Simulation summary

Q: What does r2SCAN+rVV10 give for a film of Y2BiO2 (001) [I4/mmm] on Cu2ZnSnSe4 (100) [I-4]?
A: The shortest distance across is 2.87 Å and the interface dipole is -1.31 eV.

Q: What does r2SCAN+rVV10 with HSE06 band edges give for P4/nmm SmSF(001) on I4/mmm Ca4Sb2O(001) (remark: 4f levels left out)?
A: The valence offset (film less substrate) is -2.34 eV and the conduction offset (film less substrate) is -1.67 eV.

Q: What does a dielectric-dependent hybrid+SOC give for the SrHf0.5Sn0.5O3/SrZrO3 interface on SrZrO3(001) (remark: this method failed a lab check: barrier for electrons)?
A: The electron barrier from the first layer into the second is -0.531 eV.

Q: What does DFT (r2SCAN) give for crystalline Nb3HfN4 on amorphous ZrO2 (remark: a learned potential made the glass; this method failed its lab check)?
A: The effective work function is 3.568 eV.